Relaxed structures from a DFT study of Cl substituting for Ir at the coincidence interface of IrAl(110) with O-terminated α-quartz SiO2(0001)

They can include metastable forms and reference structures, such as a clean host or a free molecule. Learned potentials proposed many of the starting structures, and made any amorphous part.

A slab (Al63Ir63O72Si30), relaxed in r2SCAN with the first 38 atoms held:
228
Lattice="0 8.4671 0 -14.9678 0 0 0 0 37.18" pbc="T T F"
Si -12.215 1.579 15.008
Si -9.733 5.807 15.061
Si -14.733 5.739 15.227
Si -7.29 1.727 15.259
Si -2.18 1.705 15.303
Si -4.706 5.992 15.285
O -13.592 0.952 15.493
O -0.994 4.904 15.822
O -10.976 5.304 15.922
O -5.91 1.82 16.134
O -8.476 5.984 16.102
O -3.346 6.146 16.165
O -8.473 1.477 16.342
O -11.264 1.665 16.34
O -3.3 1.253 16.43
O -0.937 1.65 16.403
O -5.817 5.534 16.43
O -13.713 5.913 16.502
Al -14.182 0.908 17.114
Al -2.096 5.154 17.146
Al -4.886 0.878 17.309
Al -7.585 5.045 17.321
Al -10.785 0.637 17.728
Al -10.874 5.057 17.655
Al -1.925 0.715 17.847
Al -7.863 0.76 17.882
Al -13.788 4.834 17.921
Ir -12.205 2.905 18.034
Al -4.857 4.988 17.969
Ir -9.213 7.127 18.039
Ir -6.293 2.949 18.109
Ir -0.476 2.998 18.096
Ir -9.199 3.079 18.081
Ir -3.297 3.081 18.127
Ir -3.395 7.19 18.108
Ir -12.468 7.272 18.088
Ir -6.241 7.305 18.103
Ir -0.278 7.27 18.103
O -8.784 2.973 6.512
O -11.352 7.25 6.539
O -6.068 7.252 6.506
O -13.94 2.916 6.643
O -3.561 3.073 6.627
O -1.344 7.324 6.619
O -4.602 2.25 7.548
O -7.074 6.504 7.526
O -12.174 6.41 7.647
O -2.259 6.452 7.623
O -9.66 2.238 7.652
O -14.81 2.133 7.753
Si -8.688 3.485 8.042
Si -11.265 7.683 8.095
Si -6.127 7.718 8.052
Si -13.861 3.381 8.19
Si -3.712 3.448 8.192
Si -1.346 7.671 8.198
O -6.766 0.637 8.501
O -9.306 4.87 8.516
O -11.973 0.528 8.651
O -14.521 4.74 8.696
O -4.415 4.789 8.686
O -2.05 0.507 8.784
O -7.415 3.151 8.978
O -9.954 7.38 8.99
O -12.584 3.052 9.118
O -4.961 7.347 9.104
O -0.108 7.288 9.157
O -2.58 3.051 9.273
Si -6.921 1.76 9.642
Si -9.426 6.001 9.655
Si -12.031 1.679 9.776
Si -14.523 5.912 9.802
Si -4.468 5.965 9.783
Si -2.072 1.652 9.912
O -10.564 1.951 10.393
O -5.516 2.027 10.405
O -13.038 6.183 10.368
O -3.012 6.207 10.443
O -7.994 6.26 10.367
O -0.61 1.883 10.55
O -8.013 1.249 10.713
O -10.498 5.494 10.755
O -13.053 1.202 10.943
O -0.546 5.468 11.014
O -5.508 5.553 10.953
O -3.106 1.203 11.082
Si -9.444 1.413 11.431
Si -11.936 5.699 11.453
Si -7.003 5.727 11.533
Si -4.59 1.521 11.633
Si -2.014 5.74 11.629
Si -14.475 1.466 11.661
O -9.861 8.439 12.018
O -12.392 4.293 12.091
O -7.498 4.297 12.092
O -5.232 0.207 12.311
O -2.579 4.404 12.343
O -14.943 0.129 12.436
O -9.311 2.477 12.638
O -11.837 6.823 12.606
O -14.355 2.673 12.726
O -1.957 6.905 12.743
O -4.506 2.666 12.772
O -6.984 6.783 12.764
Si -10.816 7.914 13.216
Si -8.434 3.673 13.255
Si -13.298 3.753 13.312
Si -6.14 7.972 13.446
Si -3.546 3.759 13.459
Si -0.987 7.942 13.508
O -11.605 0.706 13.804
O -9.402 4.804 13.839
O -14.095 4.983 13.963
O -7.146 0.54 14.161
O -1.944 0.604 14.17
O -4.498 4.86 14.161
O -12.371 3.077 14.431
O -9.95 7.266 14.4
O -7.51 3.116 14.464
O -2.626 3.065 14.601
O -5.148 7.372 14.591
O -0.203 7.199 14.694
Al -13.786 2.796 19.977
Al -10.786 2.823 20.026
Al -10.813 7.046 19.962
Al -1.823 7.049 20.029
Ir -12.286 0.704 20.077
Ir -9.326 0.696 20.051
Ir -6.335 0.719 20.111
Ir -3.339 0.711 20.079
Ir -0.348 0.745 20.085
Al -7.814 2.835 20.067
Al -4.824 2.811 20.084
Al -1.85 2.845 20.113
Ir -12.308 4.933 20.053
Ir -9.328 4.949 20.085
Ir -6.337 4.946 20.098
Ir -0.326 4.939 20.074
Ir -3.324 4.967 20.132
Al -7.815 7.04 20.06
Al -13.82 7.071 20.099
Al -4.832 7.072 20.11
Al -13.791 0.723 22.127
Al -10.827 0.711 22.135
Al -7.831 0.709 22.146
Al -1.839 0.717 22.127
Al -13.815 4.942 22.127
Al -10.802 4.945 22.138
Al -4.83 0.714 22.161
Ir -12.306 2.834 22.171
Ir -9.319 2.81 22.19
Ir -6.334 2.828 22.213
Ir -3.337 2.831 22.201
Ir -0.324 2.824 22.188
Al -7.841 4.948 22.162
Al -4.834 4.948 22.158
Al -1.818 4.951 22.162
Ir -12.301 7.043 22.174
Ir -9.332 7.066 22.186
Ir -6.333 7.054 22.206
Ir -3.328 7.057 22.206
Ir -0.342 7.071 22.176
Ir -0.326 0.705 24.245
Ir -12.306 0.713 24.266
Ir -9.325 0.701 24.29
Ir -6.338 0.697 24.28
Ir -3.33 0.699 24.254
Al -13.805 2.831 24.299
Al -10.821 2.826 24.293
Al -7.822 2.829 24.317
Al -4.824 2.823 24.304
Al -1.822 2.821 24.292
Ir -12.313 4.937 24.272
Ir -9.325 4.938 24.291
Ir -6.322 4.945 24.302
Ir -3.327 4.928 24.286
Ir -0.333 4.944 24.269
Al -13.802 7.06 24.262
Al -10.833 7.061 24.307
Al -7.828 7.054 24.288
Al -4.817 7.052 24.31
Al -1.84 7.056 24.297
Ir -0.33 7.055 26.312
Al -13.822 0.717 26.398
Al -7.826 0.718 26.429
Al -4.851 0.692 26.372
Al -1.777 0.694 26.37
Ir -3.32 2.746 26.364
Ir -12.299 2.821 26.384
Ir -9.327 2.826 26.389
Ir -6.317 2.825 26.378
Ir -0.328 2.819 26.352
Al -13.788 4.946 26.431
Al -10.856 4.945 26.431
Al -7.811 4.931 26.44
Al -4.772 4.925 26.438
Al -1.863 4.927 26.431
Ir -12.349 7.093 26.372
Ir -9.31 7.054 26.369
Ir -6.34 7.054 26.39
Ir -3.326 7.071 26.367
Al -10.825 0.717 26.453
Ir -3.309 0.634 28.382
Ir -0.336 4.911 28.38
Al -10.803 6.989 28.433
Ir -12.34 0.739 28.494
Ir -9.35 0.712 28.519
Ir -6.252 0.744 28.472
Ir -0.346 0.821 28.475
Ir -12.312 4.923 28.506
Ir -9.285 4.92 28.487
Ir -6.301 4.986 28.499
Ir -3.334 5.22 28.534
Al -7.783 2.765 28.555
Al -13.811 2.854 28.636
Al -10.845 2.858 28.648
Al -4.905 7.112 28.639
Al -7.812 7.163 28.58
Al -1.647 7.101 28.653
Ir -4.65 2.941 28.774
Ir -1.976 2.956 28.752
Ir -14.013 7.087 28.811
Al -10.847 0.329 30.42
Al -4.73 1.17 30.425
Al -1.882 1.204 30.434
Al -7.813 4.969 30.373
Al -12.495 6.636 30.54
Al -3.295 3.656 30.671

A slab (Al63ClIr62O72Si30), relaxed in r2SCAN with the first 38 atoms held:
228
Lattice="0 8.4671 0 -14.9678 0 0 0 0 37.18" pbc="T T F"
Si -12.215 1.579 15.008
Si -9.733 5.807 15.061
Si -14.733 5.739 15.227
Si -7.29 1.727 15.259
Si -2.18 1.705 15.303
Si -4.706 5.992 15.285
O -13.592 0.952 15.493
O -0.994 4.904 15.822
O -10.976 5.304 15.922
O -5.91 1.82 16.134
O -8.476 5.984 16.102
O -3.346 6.146 16.165
O -8.473 1.477 16.342
O -11.264 1.665 16.34
O -3.3 1.253 16.43
O -0.937 1.65 16.403
O -5.817 5.534 16.43
O -13.713 5.913 16.502
Al -14.182 0.908 17.114
Al -2.096 5.154 17.146
Al -4.886 0.878 17.309
Al -7.585 5.045 17.321
Al -10.785 0.637 17.728
Al -10.874 5.057 17.655
Al -1.925 0.715 17.847
Al -7.863 0.76 17.882
Al -13.788 4.834 17.921
Ir -12.205 2.905 18.034
Al -4.857 4.988 17.969
Ir -9.213 7.127 18.039
Ir -6.293 2.949 18.109
Ir -0.476 2.998 18.096
Ir -9.199 3.079 18.081
Ir -3.297 3.081 18.127
Ir -3.395 7.19 18.108
Ir -12.468 7.272 18.088
Ir -6.241 7.305 18.103
Ir -0.278 7.27 18.103
O -8.785 2.971 6.513
O -11.35 7.254 6.539
O -6.068 7.253 6.507
O -13.939 2.916 6.643
O -3.563 3.071 6.629
O -1.345 7.319 6.62
O -7.073 6.503 7.526
O -4.604 2.248 7.55
O -12.171 6.412 7.645
O -2.259 6.449 7.626
O -9.661 2.237 7.654
O -14.808 2.133 7.754
Si -8.688 3.484 8.044
Si -11.263 7.684 8.095
Si -6.128 7.716 8.054
Si -13.858 3.382 8.189
Si -3.713 3.446 8.194
Si -1.347 7.669 8.198
O -6.769 0.634 8.506
O -9.306 4.869 8.517
O -11.973 0.527 8.655
O -14.517 4.741 8.695
O -4.418 4.787 8.688
O -2.05 0.507 8.781
O -7.416 3.149 8.979
O -9.952 7.381 8.99
O -12.58 3.054 9.116
O -4.961 7.346 9.105
O -0.109 7.288 9.158
O -2.582 3.05 9.275
Si -6.921 1.759 9.644
Si -9.426 6.001 9.656
Si -12.03 1.68 9.777
Si -14.522 5.912 9.802
Si -4.469 5.963 9.784
Si -2.073 1.65 9.912
O -10.562 1.952 10.392
O -5.515 2.028 10.405
O -13.038 6.185 10.369
O -3.012 6.205 10.443
O -7.994 6.26 10.368
O -0.611 1.88 10.551
O -8.011 1.251 10.719
O -10.498 5.496 10.755
O -13.052 1.208 10.945
O -0.546 5.466 11.013
O -5.508 5.553 10.955
O -3.107 1.198 11.082
Si -9.444 1.414 11.433
Si -11.936 5.699 11.454
Si -7.003 5.726 11.534
Si -4.59 1.519 11.633
Si -2.013 5.74 11.629
Si -14.475 1.468 11.662
O -9.862 8.438 12.018
O -12.392 4.292 12.09
O -7.5 4.296 12.091
O -5.235 0.207 12.31
O -2.578 4.406 12.346
O -14.938 0.13 12.439
O -9.314 2.476 12.641
O -11.838 6.822 12.607
O -14.358 2.676 12.726
O -1.955 6.907 12.74
O -4.503 2.665 12.772
O -6.985 6.781 12.766
Si -10.816 7.914 13.217
Si -8.435 3.672 13.255
Si -13.299 3.753 13.312
Si -6.14 7.971 13.447
Si -3.545 3.759 13.459
Si -0.985 7.943 13.507
O -11.604 0.706 13.804
O -9.402 4.804 13.839
O -14.094 4.985 13.962
O -7.147 0.54 14.162
O -1.942 0.606 14.169
O -4.499 4.859 14.162
O -12.372 3.077 14.43
O -9.95 7.266 14.4
O -7.51 3.116 14.464
O -2.626 3.065 14.603
O -5.147 7.372 14.59
O -0.204 7.199 14.694
Al -13.786 2.792 19.976
Al -10.787 2.82 20.025
Al -10.815 7.043 19.961
Al -1.823 7.045 20.028
Ir -12.287 0.702 20.077
Ir -9.327 0.693 20.05
Ir -6.336 0.715 20.111
Ir -3.339 0.708 20.079
Ir -0.349 0.742 20.087
Al -7.814 2.831 20.065
Al -4.824 2.807 20.082
Al -1.85 2.841 20.112
Ir -12.31 4.93 20.055
Ir -9.329 4.945 20.084
Ir -6.337 4.943 20.097
Ir -0.325 4.936 20.076
Ir -3.324 4.963 20.132
Al -7.815 7.036 20.058
Al -13.82 7.069 20.099
Al -4.831 7.068 20.11
Al -13.79 0.717 22.127
Al -10.829 0.705 22.134
Al -7.834 0.703 22.142
Al -1.84 0.71 22.127
Al -13.816 4.936 22.126
Al -10.804 4.94 22.136
Al -4.829 0.707 22.156
Ir -12.308 2.829 22.173
Ir -9.321 2.804 22.189
Ir -6.334 2.821 22.211
Ir -3.339 2.824 22.202
Ir -0.327 2.817 22.192
Al -7.842 4.942 22.159
Al -4.836 4.942 22.156
Al -1.82 4.945 22.161
Ir -12.304 7.041 22.179
Ir -6.336 7.047 22.204
Ir -9.333 7.06 22.186
Ir -3.325 7.051 22.207
Ir -0.341 7.065 22.181
Ir -0.324 0.691 24.25
Ir -12.308 0.704 24.281
Ir -9.327 0.697 24.289
Ir -6.338 0.686 24.273
Ir -3.331 0.684 24.257
Al -13.808 2.824 24.289
Al -10.824 2.818 24.293
Al -7.821 2.82 24.309
Al -4.823 2.814 24.305
Al -1.835 2.811 24.288
Ir -12.313 4.933 24.274
Ir -9.327 4.925 24.293
Ir -6.327 4.934 24.298
Ir -3.328 4.923 24.284
Ir -0.335 4.94 24.277
Al -7.834 7.044 24.288
Al -4.823 7.04 24.301
Al -1.829 7.048 24.308
Al -13.802 7.05 24.276
Al -10.824 7.052 24.298
Ir -0.331 2.783 26.343
Al -13.819 0.701 26.403
Al -10.821 0.705 26.44
Al -7.816 0.701 26.409
Al -4.862 0.683 26.363
Al -1.788 0.677 26.363
Ir -3.324 2.743 26.37
Ir -12.318 2.82 26.386
Ir -9.327 2.815 26.391
Ir -6.326 2.812 26.372
Al -13.819 4.935 26.409
Al -10.853 4.935 26.43
Al -7.819 4.924 26.442
Al -4.785 4.91 26.43
Al -1.856 4.917 26.411
Ir -9.321 7.046 26.376
Ir -6.343 7.035 26.383
Ir -12.321 7.067 26.384
Ir -3.332 7.053 26.364
Ir -0.303 7.059 26.364
Ir -3.322 0.631 28.36
Ir -0.376 4.959 28.369
Ir -12.333 0.69 28.492
Ir -9.318 0.709 28.501
Ir -6.253 0.711 28.47
Ir -0.376 0.689 28.478
Ir -12.4 4.861 28.471
Ir -9.312 4.937 28.491
Ir -6.311 4.962 28.499
Ir -3.324 5.142 28.503
Al -10.816 6.988 28.495
Al -13.912 2.784 28.614
Al -7.759 2.759 28.553
Al -10.839 2.876 28.562
Al -7.798 7.136 28.574
Al -4.882 7.074 28.625
Al -1.761 7.068 28.593
Ir -4.66 2.906 28.8
Ir -1.946 2.911 28.781
Al -13.861 7.087 28.798
Al -10.835 0.65 30.35
Al -4.722 1.111 30.429
Al -1.889 1.118 30.43
Al -7.836 4.95 30.365
Al -3.276 3.616 30.667
Cl -12.984 5.906 30.681

A slab (Al63ClIr62O72Si30), relaxed in r2SCAN with the first 38 atoms held:
228
Lattice="0 8.4671 0 -14.9678 0 0 0 0 37.18" pbc="T T F"
Si -12.215 1.579 15.008
Si -9.733 5.807 15.061
Si -14.733 5.739 15.227
Si -7.29 1.727 15.259
Si -2.18 1.705 15.303
Si -4.706 5.992 15.285
O -13.592 0.952 15.493
O -0.994 4.904 15.822
O -10.976 5.304 15.922
O -5.91 1.82 16.134
O -8.476 5.984 16.102
O -3.346 6.146 16.165
O -8.473 1.477 16.342
O -11.264 1.665 16.34
O -3.3 1.253 16.43
O -0.937 1.65 16.403
O -5.817 5.534 16.43
O -13.713 5.913 16.502
Al -14.182 0.908 17.114
Al -2.096 5.154 17.146
Al -4.886 0.878 17.309
Al -7.585 5.045 17.321
Al -10.785 0.637 17.728
Al -10.874 5.057 17.655
Al -1.925 0.715 17.847
Al -7.863 0.76 17.882
Al -13.788 4.834 17.921
Ir -12.205 2.905 18.034
Al -4.857 4.988 17.969
Ir -9.213 7.127 18.039
Ir -6.293 2.949 18.109
Ir -0.476 2.998 18.096
Ir -9.199 3.079 18.081
Ir -3.297 3.081 18.127
Ir -3.395 7.19 18.108
Ir -12.468 7.272 18.088
Ir -6.241 7.305 18.103
Ir -0.278 7.27 18.103
O -8.784 2.972 6.513
O -11.353 7.25 6.54
O -6.068 7.252 6.508
O -13.94 2.915 6.644
O -3.562 3.073 6.628
O -1.343 7.324 6.62
O -4.602 2.25 7.549
O -7.073 6.504 7.527
O -12.173 6.41 7.649
O -2.258 6.452 7.623
O -9.66 2.238 7.653
O -14.81 2.133 7.755
Si -8.688 3.485 8.043
Si -11.265 7.683 8.096
Si -6.127 7.718 8.054
Si -13.86 3.381 8.191
Si -3.712 3.448 8.193
Si -1.346 7.671 8.199
O -6.767 0.636 8.503
O -9.306 4.871 8.516
O -11.973 0.528 8.653
O -14.52 4.74 8.697
O -4.416 4.789 8.687
O -2.05 0.507 8.784
O -7.416 3.151 8.979
O -9.953 7.381 8.991
O -12.584 3.053 9.118
O -4.961 7.347 9.106
O -0.109 7.289 9.159
O -2.58 3.051 9.274
Si -6.921 1.76 9.643
Si -9.426 6.001 9.656
Si -12.031 1.679 9.777
Si -14.523 5.912 9.803
Si -4.468 5.965 9.784
Si -2.072 1.652 9.913
O -10.563 1.951 10.393
O -5.516 2.028 10.405
O -13.038 6.184 10.369
O -3.012 6.207 10.444
O -7.994 6.26 10.368
O -0.61 1.883 10.551
O -8.013 1.249 10.715
O -10.498 5.494 10.755
O -13.053 1.204 10.944
O -0.546 5.467 11.015
O -5.508 5.553 10.954
O -3.106 1.202 11.083
Si -9.444 1.413 11.432
Si -11.936 5.699 11.454
Si -7.003 5.727 11.534
Si -4.59 1.52 11.633
Si -2.014 5.739 11.629
Si -14.475 1.466 11.662
O -9.861 8.438 12.018
O -12.391 4.292 12.091
O -7.499 4.296 12.092
O -5.233 0.206 12.31
O -2.58 4.404 12.344
O -14.942 0.129 12.437
O -9.312 2.476 12.639
O -11.837 6.823 12.607
O -14.355 2.673 12.727
O -1.957 6.905 12.743
O -4.506 2.665 12.773
O -6.984 6.782 12.765
Si -10.816 7.914 13.217
Si -8.434 3.673 13.255
Si -13.298 3.753 13.312
Si -6.14 7.971 13.447
Si -3.546 3.759 13.459
Si -0.986 7.942 13.508
O -11.605 0.706 13.804
O -9.402 4.804 13.839
O -14.095 4.983 13.963
O -7.147 0.54 14.161
O -1.943 0.604 14.17
O -4.499 4.86 14.161
O -12.371 3.077 14.431
O -9.95 7.266 14.4
O -7.51 3.116 14.464
O -2.626 3.065 14.602
O -5.147 7.372 14.591
O -0.203 7.2 14.694
Ir -9.325 0.695 20.05
Al -13.787 2.794 19.975
Al -10.785 2.822 20.024
Ir -12.308 4.931 20.049
Al -10.813 7.043 19.961
Al -1.825 7.046 20.029
Ir -12.286 0.702 20.071
Ir -6.335 0.717 20.113
Ir -3.342 0.709 20.08
Ir -0.351 0.743 20.082
Al -7.812 2.833 20.067
Al -4.825 2.809 20.084
Al -1.853 2.844 20.111
Ir -9.326 4.947 20.085
Ir -6.336 4.945 20.1
Ir -0.328 4.937 20.073
Ir -3.326 4.966 20.134
Al -7.813 7.038 20.059
Al -13.821 7.069 20.097
Al -4.832 7.07 20.113
Al -13.79 0.718 22.119
Al -10.827 0.706 22.13
Al -7.833 0.707 22.147
Al -1.842 0.714 22.126
Al -13.816 4.939 22.122
Al -10.803 4.942 22.135
Al -4.83 0.711 22.162
Ir -12.307 2.831 22.162
Ir -9.318 2.807 22.189
Ir -6.334 2.825 22.215
Ir -3.34 2.828 22.203
Ir -0.329 2.82 22.183
Al -7.84 4.945 22.164
Al -4.835 4.946 22.164
Al -1.821 4.949 22.163
Ir -12.302 7.039 22.167
Ir -9.33 7.063 22.187
Ir -6.336 7.051 22.21
Ir -3.326 7.055 22.211
Ir -0.343 7.068 22.176
Ir -12.309 0.701 24.249
Ir -0.324 0.698 24.237
Ir -9.328 0.702 24.292
Ir -6.339 0.693 24.281
Ir -3.329 0.691 24.258
Al -13.808 2.826 24.275
Al -10.825 2.819 24.286
Al -7.823 2.826 24.317
Al -4.823 2.821 24.311
Al -1.831 2.819 24.286
Ir -12.314 4.933 24.263
Ir -9.327 4.931 24.295
Ir -6.327 4.943 24.306
Ir -3.324 4.93 24.293
Ir -0.335 4.943 24.269
Al -4.821 7.047 24.31
Al -13.803 7.053 24.266
Al -10.825 7.056 24.299
Al -7.838 7.051 24.301
Al -1.825 7.052 24.315
Ir -0.324 2.797 26.332
Ir -12.316 7.083 26.34
Ir -0.306 7.065 26.345
Al -13.819 0.692 26.389
Al -10.833 0.704 26.445
Al -7.823 0.711 26.422
Al -4.856 0.695 26.371
Al -1.776 0.684 26.363
Ir -12.325 2.792 26.351
Ir -9.337 2.821 26.394
Ir -6.327 2.823 26.379
Ir -3.313 2.75 26.369
Al -13.814 4.946 26.404
Al -10.87 4.942 26.417
Al -4.779 4.918 26.441
Al -1.835 4.927 26.44
Ir -6.343 7.048 26.393
Ir -9.327 7.056 26.39
Ir -3.33 7.066 26.37
Al -7.826 4.934 26.452
Ir -3.305 0.649 28.363
Ir -12.392 4.982 28.417
Ir -0.312 5.015 28.409
Ir -12.371 0.704 28.491
Ir -9.342 0.724 28.509
Ir -6.249 0.735 28.476
Ir -0.347 0.706 28.464
Ir -9.334 4.95 28.492
Ir -6.313 4.974 28.504
Ir -3.317 5.175 28.515
Al -10.882 6.997 28.542
Al -13.893 2.84 28.614
Al -7.779 2.775 28.555
Al -10.893 2.916 28.55
Al -4.886 7.097 28.631
Al -1.716 7.089 28.586
Al -7.814 7.156 28.575
Ir -4.64 2.931 28.793
Ir -1.907 2.943 28.754
Al -13.835 7.096 29.313
Al -10.881 0.698 30.345
Al -4.706 1.145 30.425
Al -1.85 1.15 30.408
Al -7.849 4.968 30.366
Al -3.242 3.625 30.658
Cl -13.82 6.877 31.493

A slab (Al63Ir63O72Si30), relaxed in r2SCAN with the first 38 atoms held:
228
Lattice="0 8.4671 0 -14.9678 0 0 0 0 37.18" pbc="T T F"
Si -12.215 1.579 15.008
Si -9.733 5.807 15.061
Si -14.733 5.739 15.227
Si -7.29 1.727 15.259
Si -2.18 1.705 15.303
Si -4.706 5.992 15.285
O -13.592 0.952 15.493
O -0.994 4.904 15.822
O -10.976 5.304 15.922
O -5.91 1.82 16.134
O -8.476 5.984 16.102
O -3.346 6.146 16.165
O -8.473 1.477 16.342
O -11.264 1.665 16.34
O -3.3 1.253 16.43
O -0.937 1.65 16.403
O -5.817 5.534 16.43
O -13.713 5.913 16.502
Al -14.182 0.908 17.114
Al -2.096 5.154 17.146
Al -4.886 0.878 17.309
Al -7.585 5.045 17.321
Al -10.785 0.637 17.728
Al -10.874 5.057 17.655
Al -1.925 0.715 17.847
Al -7.863 0.76 17.882
Al -13.788 4.834 17.921
Ir -12.205 2.905 18.034
Al -4.857 4.988 17.969
Ir -9.213 7.127 18.039
Ir -6.293 2.949 18.109
Ir -0.476 2.998 18.096
Ir -9.199 3.079 18.081
Ir -3.297 3.081 18.127
Ir -3.395 7.19 18.108
Ir -12.468 7.272 18.088
Ir -6.241 7.305 18.103
Ir -0.278 7.27 18.103
O -8.783 2.973 6.512
O -11.352 7.25 6.54
O -6.068 7.252 6.507
O -13.94 2.916 6.643
O -3.561 3.073 6.627
O -1.344 7.324 6.619
O -4.602 2.25 7.548
O -7.073 6.504 7.526
O -12.174 6.41 7.647
O -2.258 6.452 7.623
O -9.659 2.238 7.652
O -14.81 2.133 7.754
Si -8.688 3.485 8.043
Si -11.265 7.683 8.095
Si -6.127 7.718 8.053
Si -13.861 3.381 8.191
Si -3.712 3.448 8.192
Si -1.346 7.671 8.198
O -6.766 0.637 8.502
O -9.306 4.87 8.516
O -11.973 0.528 8.652
O -14.52 4.74 8.697
O -4.415 4.79 8.687
O -2.049 0.507 8.784
O -7.415 3.151 8.979
O -9.954 7.38 8.991
O -12.584 3.053 9.118
O -4.961 7.347 9.105
O -0.108 7.289 9.158
O -2.58 3.051 9.273
Si -6.921 1.76 9.642
Si -9.426 6.001 9.656
Si -12.031 1.679 9.777
Si -14.523 5.912 9.803
Si -4.468 5.965 9.783
Si -2.072 1.653 9.912
O -10.564 1.951 10.393
O -5.516 2.027 10.405
O -13.037 6.184 10.368
O -3.012 6.207 10.443
O -7.994 6.26 10.368
O -0.61 1.883 10.551
O -8.013 1.249 10.713
O -10.498 5.494 10.755
O -13.053 1.203 10.944
O -0.546 5.468 11.015
O -5.508 5.553 10.954
O -3.106 1.203 11.083
Si -9.444 1.413 11.431
Si -11.936 5.699 11.454
Si -7.003 5.727 11.534
Si -4.59 1.52 11.633
Si -2.014 5.74 11.629
Si -14.475 1.466 11.662
O -9.861 8.439 12.018
O -12.392 4.293 12.091
O -7.498 4.297 12.092
O -5.232 0.207 12.311
O -2.579 4.404 12.343
O -14.943 0.129 12.436
O -9.311 2.476 12.638
O -11.837 6.823 12.606
O -14.355 2.673 12.727
O -1.957 6.904 12.744
O -4.506 2.666 12.772
O -6.984 6.783 12.764
Si -10.816 7.914 13.216
Si -8.434 3.673 13.255
Si -13.298 3.752 13.312
Si -6.14 7.972 13.447
Si -3.546 3.759 13.459
Si -0.986 7.942 13.508
O -11.605 0.706 13.804
O -9.402 4.804 13.839
O -14.095 4.983 13.963
O -7.146 0.54 14.161
O -1.943 0.604 14.17
O -4.498 4.86 14.161
O -12.371 3.078 14.431
O -9.95 7.266 14.4
O -7.51 3.116 14.464
O -2.626 3.065 14.601
O -5.148 7.372 14.591
O -0.203 7.2 14.694
Ir -9.328 0.694 20.049
Al -13.786 2.794 19.977
Al -10.788 2.821 20.025
Al -10.816 7.042 19.962
Al -1.821 7.046 20.029
Ir -12.288 0.7 20.078
Ir -6.336 0.717 20.109
Ir -3.338 0.71 20.078
Ir -0.348 0.744 20.087
Al -7.815 2.832 20.066
Al -4.823 2.809 20.082
Al -1.849 2.844 20.113
Ir -12.31 4.931 20.054
Ir -9.33 4.946 20.084
Ir -6.337 4.944 20.096
Ir -0.324 4.937 20.078
Ir -3.322 4.965 20.133
Al -7.815 7.037 20.057
Al -13.82 7.068 20.099
Al -4.831 7.07 20.109
Al -13.79 0.718 22.129
Al -10.83 0.705 22.134
Al -7.836 0.706 22.142
Al -1.837 0.714 22.128
Al -13.815 4.937 22.134
Al -10.806 4.94 22.139
Al -4.831 0.711 22.154
Ir -12.309 2.83 22.172
Ir -9.322 2.805 22.188
Ir -6.334 2.824 22.209
Ir -3.336 2.828 22.202
Ir -0.325 2.82 22.195
Al -7.844 4.943 22.159
Al -4.834 4.945 22.156
Al -1.815 4.949 22.167
Ir -12.304 7.036 22.179
Ir -9.333 7.062 22.182
Ir -6.335 7.05 22.201
Ir -3.325 7.055 22.204
Ir -0.34 7.068 22.182
Ir -12.308 0.702 24.268
Ir -9.329 0.695 24.288
Ir -6.341 0.692 24.27
Ir -3.332 0.693 24.25
Ir -0.323 0.694 24.253
Al -13.807 2.827 24.298
Al -10.826 2.816 24.296
Al -7.826 2.823 24.309
Al -4.823 2.821 24.3
Al -1.828 2.822 24.291
Ir -12.313 4.925 24.284
Ir -9.327 4.929 24.288
Ir -6.325 4.94 24.293
Ir -3.326 4.929 24.286
Ir -0.331 4.951 24.287
Al -7.833 7.047 24.284
Al -4.823 7.046 24.299
Al -13.798 7.052 24.28
Al -10.823 7.052 24.292
Al -1.834 7.052 24.301
Al -1.799 0.692 26.348
Ir -0.333 2.806 26.347
Al -13.809 0.712 26.413
Al -7.825 0.709 26.411
Al -4.862 0.69 26.356
Ir -12.319 2.804 26.387
Ir -9.329 2.817 26.38
Ir -6.322 2.82 26.366
Ir -3.325 2.751 26.366
Al -10.857 4.927 26.436
Al -7.814 4.925 26.432
Al -4.781 4.92 26.426
Al -1.851 4.925 26.434
Ir -9.318 7.043 26.368
Ir -6.344 7.046 26.38
Ir -12.31 7.072 26.366
Ir -3.332 7.066 26.359
Ir -0.311 7.07 26.363
Al -10.833 0.708 26.46
Al -13.803 4.935 26.463
Ir -3.335 0.654 28.356
Ir -0.409 0.763 28.437
Ir -0.38 4.985 28.419
Ir -9.327 0.735 28.492
Ir -6.254 0.73 28.457
Ir -12.366 0.752 28.506
Ir -12.313 4.915 28.496
Ir -9.278 4.9 28.478
Ir -6.302 4.983 28.492
Ir -3.346 5.18 28.515
Al -10.715 6.975 28.512
Al -7.758 2.766 28.554
Al -13.864 2.863 28.63
Al -10.859 2.854 28.615
Al -13.97 7.121 28.646
Al -4.896 7.102 28.631
Al -1.774 7.104 28.607
Al -7.808 7.16 28.57
Ir -4.669 2.931 28.785
Ir -1.968 2.943 28.776
Ir -12.263 6.973 30.287
Al -10.778 0.376 30.408
Al -4.741 1.143 30.425
Al -1.899 1.145 30.419
Al -7.816 4.97 30.37
Al -3.303 3.628 30.671
